{"compound": "(010) CrPtNi3 surface", "space_group": "C2/m", "system": "5.4 Å film", "method": "HSE06", "calculated band gap [eV]": 0.00}